Within LAK on r2SCAN geometries, an O atom (bonded to 1 In, 1 Ga and 1 Zn; 2.11 Å from the defect) at interstitial H (charge -1; as a hydroxyl; nearest metals Zn at 2.4 Å, Zn at 2.5 Å, In at 2.8 Å, In at 2.9 Å and In at 2.9 Å) in amorphous indium gallium zinc oxide with an atomic ratio of In:Ga:Zn = 2:2:1 (remark: such values missed their lab check; a learned potential made the glass; metals trap two of the electrons, and in HSE06 such forms are almost never as stable as charge +1; includes a lasting rearrangement of the glass) is found to have a C_Q(¹⁷O) of 4.82 MHz.
Within HSE06 on r2SCAN geometries, an O atom (bonded to 2 In and 2 Zn; 3.01 Å from the defect) at an O vacancy holding one H (charge -1; as H on metal; the missing O was bonded to 2 In and 1 Ga; nearest metals In at 1.6 Å, In at 2.0 Å, In at 2.9 Å, In at 3.5 Å and Ga at 3.5 Å) in low-density amorphous structure of InGaZnO4 at 5.24 grams per cubic centimetre (remark: such values missed their lab check; a learned potential made the glass; metals trap two of the electrons, and in HSE06 such forms are almost never as stable as charge +1) is found to have a C_Q(¹⁷O) of 3.89 MHz.
Within LAK on r2SCAN geometries, an O atom (bonded to 1 In, 1 Ga and 2 Zn at 1.93 to 2.26 Å) in amorphous indium gallium zinc oxide with an atomic ratio of In:Ga:Zn = 1:3:2 (pristine, quenched model 2) (remark: such values missed their lab check; a learned potential made the glass) is found to have a C_Q(¹⁷O) of -3.24 MHz.
An O atom (bonded to 3 Ga; 3.78 Å from the defect) at an O vacancy holding one H (charge +1; as H on metal; the missing O was bonded to 3 Ga; nearest metals Ga at 1.8 Å, Ga at 2.0 Å, Ga at 2.3 Å, Ga at 3.1 Å and Ga at 3.2 Å) in amorphous Ga2O3 was studied in HSE06 on r2SCAN geometries (remark: such values missed their lab check; a learned potential made the glass), where its C_Q(¹⁷O) equals 6.60 MHz.
Within r2SCAN with semicore states, an O atom (bonded to 3 In at 2.07 to 2.12 Å) in amorphous indium gallium zinc oxide with an atomic ratio of In:Ga:Zn = 1:2:1 (pristine, quenched model 1) (remark: such values missed their lab check; a learned potential made the glass) is found to have a C_Q(¹⁷O) of 4.99 MHz.
Within LAK on r2SCAN geometries, an O atom (bonded to 3 Zn; 2.69 Å from the defect) at an O vacancy holding one H (charge +1; as H on metal; the missing O was bonded to 1 Ga and 3 Zn; nearest metals Ga at 1.8 Å, Zn at 1.9 Å, Zn at 2.4 Å, Zn at 3.0 Å and Zn at 3.2 Å) in amorphous Ga-Zn oxide (Ga:Zn = 1:2) (remark: such values missed their lab check; a learned potential made the glass) is found to have a C_Q(¹⁷O) of 4.66 MHz.
An O atom (bonded to 1 In and 3 Zn at 1.97 to 2.21 Å) in a-InZnO (In:Zn = 1:1) (pristine, quenched model 3) was studied in r2SCAN with semicore states (remark: such values missed their lab check; a learned potential made the glass), where its C_Q(¹⁷O) equals -1.69 MHz.
An O atom (bonded to 1 Ga and 3 Zn; 3.96 Å from the defect) at an O vacancy holding one H (charge -1; as H on metal; the missing O was bonded to 1 In, 1 Ga and 2 Zn; nearest metals Zn at 1.6 Å, In at 1.6 Å, Zn at 2.1 Å, Zn at 2.4 Å and Ga at 2.9 Å) in amorphous indium gallium zinc oxide with an atomic ratio of In:Ga:Zn = 1:1:4 was studied in DFT (r2SCAN) (remark: such values missed their lab check; a learned potential made the glass; it may ionize in a larger cell; metals trap two of the electrons, and in HSE06 such forms are almost never as stable as charge +1), where its C_Q(¹⁷O) equals -3.00 MHz and its EFG tensor asymmetry equals 0.62.
Within LAK on r2SCAN geometries, an O atom (bonded to 1 In, 1 Ga and 1 Zn; 3.77 Å from the defect) at interstitial H (charge +1; as a hydroxyl; nearest metals Zn at 2.6 Å, In at 2.6 Å, In at 2.6 Å, Zn at 3.0 Å and Ga at 3.0 Å) in amorphous indium gallium zinc oxide with an atomic ratio of In:Ga:Zn = 2:1:1 (remark: such values missed their lab check; a learned potential made the glass) is found to have a C_Q(¹⁷O) of 4.64 MHz.
Within LAK on r2SCAN geometries, an O atom (bonded to 4 Zn; 2.98 Å from the defect) at an O vacancy (charge 0; the missing O was bonded to 1 In, 2 Ga and 1 Zn; nearest metals Ga at 1.7 Å, Ga at 1.7 Å, Zn at 1.8 Å, In at 2.7 Å and Ga at 3.2 Å) in amorphous indium gallium zinc oxide with an atomic ratio of In:Ga:Zn = 1:3:6 (remark: such values missed their lab check; a learned potential made the glass) is found to have a C_Q(¹⁷O) of 1.75 MHz.
Within DFT (r2SCAN), an O atom (bonded to 3 In at 2.13 to 2.20 Å) in a-InGaO (In:Ga = 3:1) (pristine, quenched model 4) (remark: such values missed their lab check; a learned potential made the glass) is found to have a C_Q(¹⁷O) of -3.49 MHz and an EFG tensor asymmetry of 0.73.
An O atom (bonded to 2 In and 1 Zn at 1.90 to 2.14 Å) in amorphous In-Ga-Zn oxide (In:Ga:Zn = 5:1:3) (defect-free, quenched sample 4) was studied in LAK on r2SCAN geometries (remark: such values missed their lab check; a learned potential made the glass), where its C_Q(¹⁷O) equals 4.03 MHz.